Simulation summary

## InCoTiS3 (P21/m), S(i)^{0}, 36 atoms per supercell, pure elements as reference
r2SCAN meta-GGA results
energy of formation: 0.3 eV

## ZrNbAlC (P-6m2), H(i)^{0}, 32 atoms per supercell, pure elements as reference
DFT-LDA results
remark: doubtful: it includes the strain energy of another functional's geometry
energy of formation: -0.6 eV

## Si13C (Imm2), V(Si)^{0} (site 1 of 7), C-rich limit, 28-atom supercell
r2SCAN meta-GGA results
energy of formation: 2.5 eV

## Zr2TiSe6 (P-3m1), V(Se)^{0} (site 3 of 3), 36 atoms per supercell, pure elements as reference
r2SCAN+D3(BJ) results
energy of formation: 3.8 eV

## AgGaSe2O8 (C2/m), Ag(Ga)^{0}, 48 atoms per supercell, pure elements as reference
DFT (PBEsol) results
energy of formation: 5.1 eV

## Sc2MoGa5 (I4mm), Mo(Ga)^{0} (10-fold site), 32 atoms per supercell, pure elements as reference
r2SCAN meta-GGA results
energy of formation: 0.8 eV

## Hf2TiPd4As4 (P1), Hf(As)^{0} (next to 2 Hf, 4 Pd and 2 Ti), 33 atoms per supercell, pure elements as reference
PET-OMat-S (machine-learned potential) results
energy of formation: 0.5 eV

## PtNiAgAl3 (P3m1), Ag(i)^{0}, 24 atoms per supercell, pure elements as reference
DFT (PBEsol) results
remark: doubtful: a label or description may not fit the structure that was computed
energy of formation: 1.6 eV

## SnGe4SSe4 (Cm), neutral Se vacancy (site 4 of 4), 30-atom cell, from the pure elements
DFT (PBEsol) results
energy of formation: 2.1 eV

## ScRuFe2C (P4/mmm), V(Ru)^{0}, 30 atoms per supercell, pure elements as reference
DFT (PBEsol) results
energy of formation: 0.7 eV

## ordered Cd0.5Zn0.5S0.875Te0.125 (Pm), V(Cd)^{0} (site 4 of 4), 32 atoms per supercell, pure elements as reference
BEEF-vdW results
remark: doubtful: it includes the strain energy of another functional's geometry
energy of formation: 2.8 eV

## RuCo2Cu (P4/mmm), Ru(Cu)^{0}, 32 atoms per supercell, pure elements as reference
DFT (PBEsol) results
energy of formation: -0.3 eV

## Sr2RuGa (R3m), V(Sr)^{0} (site 1 of 2), 28 atoms per supercell, pure elements as reference
HSE06 hybrid DFT results
remark: doubtful: it includes the strain energy of another functional's geometry
energy of formation: 2.1 eV

## BaInTeO6 (P312), neutral Ba interstitial, 27-atom cell, from the pure elements
optPBE-vdW results
energy of formation: -6.8 eV

## Mg4Pd3Au (R-3m), V(Pd)^{0} (site 2 of 2), 32 atoms per supercell, pure elements as reference
r2SCAN+SOC results
remark: doubtful: it includes the strain energy of another functional's geometry
energy of formation: 1.3 eV

## Cs2Li2ThSe4 (C2/m), neutral Li-on-Se antisite (3-fold site), 27-atom cell, from the pure elements
LAK results
remark: doubtful: it includes the strain energy of another functional's geometry
energy of formation: 5.5 eV

## La6CoZn2 (P-62m), Co(i)^{0}, 27 atoms per supercell, pure elements as reference
DFT-LDA results
remark: doubtful: it includes the strain energy of another functional's geometry
energy of formation: 0.4 eV

## Sr3Ir4Sn4 (I-42m), V(Sn)^{0}, 33 atoms per supercell, pure elements as reference
vdW-DF-C09 results
remark: doubtful: it includes the strain energy of another functional's geometry
energy of formation: 3.4 eV

## ScZnGaO4 (R3m), neutral Zn vacancy, 28-atom cell, from the pure elements
r2SCAN meta-GGA results
energy of formation: 6.4 eV

## RhCu5 (Cmmm), neutral Rh-on-Cu antisite (site 3 of 3), 36-atom cell, Cu-rich
r2SCAN meta-GGA results
energy of formation: 0.2 eV

## PtAu (P4/nmm), N(i)^{0}, Pt-rich limit, 36-atom supercell
r2SCAN+rVV10 results
remark: doubtful
energy of formation: 2.9 eV

## RbAu3Si (R3), Au(Si)^{0}, 35 atoms per supercell, pure elements as reference
DFT (PBEsol) results
energy of formation: 1.5 eV

## HfTi3C2N2 (R-3m), neutral O interstitial, 32-atom cell, from the pure elements
HSE06 hybrid DFT results
remark: doubtful: it includes the strain energy of another functional's geometry
energy of formation: 2.2 eV

## In2AlPAs2 (P3m1), V(In)^{0} (site 3 of 4), 48 atoms per supercell, pure elements as reference
DFT-LDA results
remark: doubtful: it includes the strain energy of another functional's geometry
energy of formation: 3.2 eV